Calculations on gaseous SiF2 (name: silicon difluoride) with ωB97X-D3(BJ) yield a q_Hirshfeld(Si) of 0.41 e and a Hirshfeld net atomic charge on each fluorine of -0.21 e. Calculations on gaseous SiH2(iPr) (name: dihydrido(isopropyl)silicon) with ωB97X-D3(BJ) yield a q_Hirshfeld(Si) of 0.21 e, a net Hirshfeld charge on each monatomic H ligand of the central Si of -0.08 e, a Hirshfeld charge on the isopropyl group of -0.05 e, a Hirshfeld spin on Si of 0.81, a Hirshfeld spin population per terminal H on the central Si of 0.05 and a Hirshfeld spin population on the isopropyl ligand of 0.10. With ωB97X-D3(BJ), we obtain for gaseous SiMe2Br (name: bromodimethylsilicon) a q_Hirshfeld(Si) of 0.27 e, a Hirshfeld group charge of each methyl ligand of -0.07 e, a q_Hirshfeld(Br) of -0.14 e, a Hirshfeld spin on Si of 0.71, an unpaired spin population on each methyl ligand from Hirshfeld analysis of 0.09 and a Hirshfeld spin on Br of 0.10. With ωB97X-D3(BJ), we obtain for gaseous Si(OH)3(OMe)⁺ (doublet, cation of: trihydroxy(methoxy)silane) a q_Hirshfeld(Si) of 0.68 e, a q_Hirshfeld per OH ligand of -0.04 e, a Hirshfeld (stockholder) charge of coordinated methoxide of 0.46 e, a Hirshfeld spin on Si of 0.02, a spin population of each hydroxido ligand (Hirshfeld) of 0.03 and a Hirshfeld spin on the OMe ligand of 0.93.